Computed values

We ran LDA on Cs₂TeBrF₆ (Fm3̄m) (with the lattice vectors of Cs₂SeBrF₆) and found that its electronic density of states near the Fermi level (within about 0.2 eV) is 0.363 states/eV per atom.
When a 2D sheet of HfNbS₄ (both in-plane lattice constants changed by -2%) is calculated with PBEsol, the electronic density of states near the Fermi level (within about 0.2 eV) is 0.331 states/eV per atom, the total energy per atom referenced to zero strain is 10.22 meV/atom and the average in-plane stress σ2D (+ tensile, − compressive) is -2.378 N/m.
When a 2D sheet of Ga₂PbGeI₂ is calculated with PBE, the electronic density of states near the Fermi level (within about 0.2 eV) is 0.533 states/eV per atom.
We ran r2SCAN on TaWNbP₃ (Cm) and found that its electronic density of states near the Fermi level (within about 0.2 eV) is 0.349 states/eV per atom.
We ran r2SCAN on AlB2-type holmium diboride (under biaxial strain of -1% in the (0001) plane) (remark: doubtful) and found that its electronic density of states near the Fermi level (within about 0.2 eV) is 0.319 states/eV per atom and its spin polarisation in the vicinity of the Fermi level is -6.97 %.
We ran PBEsol on cobalt monogermanide (Pm3̄m) and found that its electronic density of states near the Fermi level (within about 0.2 eV) is 0.794 states/eV per atom, its average vF is 3.137 10⁵ m/s, its spin polarisation in the vicinity of the Fermi level is -47.49 %, its Hill-averaged shear modulus GH is 32.62 GPa, its modulus of elasticity (Hill average) is 92.11 GPa and its C11 is 210.3 GPa.
When SnSi₇ (P3m1) (under biaxial strain of -1% in the (0001) plane) is calculated with GFN1-xTB (tight binding), the electronic density of states near the Fermi level (within about 0.2 eV) is 0.098 states/eV per atom, the total energy per atom referenced to zero strain is 2.570 meV/atom and the mean in-plane stress σ∥ (positive = tensile) is -1.597 GPa.
We ran PW91 on Sr₂BiNbO₆ (P4/mmm) and found that its electronic density of states near the Fermi level (within about 0.2 eV) is 0.121 states/eV per atom.